Computed values

1. rutile SnO<sub>2</sub>, Cu substituting for Sn, charge state -1, 2 unpaired electrons, free-carrier scattering neglected, directionally averaged: r2SCAN + T-matrix and Boltzmann transport (remark: this method missed its lab check on dopants that give free carriers; the defect's scattering is probably a little low; leaves out scattering by the defect's spin or reorientation) lattice heat conductivity for 1 × 10¹⁷ defects per cubic centimetre at 300 K 47.1 W/(m·K), κ<sub>L</sub> at 300 K with 1 × 10¹⁸ defects/cm³ 47.0 W/(m·K), lattice thermal conductivity (LTC) with 1 × 10^19 defects/cm^3 at T = 300 K 46.2 W/(m·K), κ<sub>ph</sub> (T = 300 K, N<sub>def</sub> = 1 × 10²⁰ cm⁻³) 40.3 W/(m·K), κ<sub>L</sub> at 300 K with 1 × 10²¹ defects/cm³ 23.3 W/(m·K)
2. zinc-blende GaSb in F-43m, vacancy on Ga's site, charge -3, no free-carrier scattering, 1e20 defects/cm³: r2SCAN + T-matrix and Boltzmann transport (remark: this method missed its lab check on dopants that give free carriers; the defect's scattering is probably a little low; a lower structure may have been missed; this charge state may not be the stable one) κ<sub>ph</sub> at 300 K for a 20 nm phonon-boundary scattering length 2.98 W/(m·K), κ<sub>ph</sub> at 300 K for a 100 nm phonon-boundary scattering length 5.07 W/(m·K), κ<sub>ph</sub> at 300 K for a 1000 nm phonon-boundary scattering length 8.25 W/(m·K)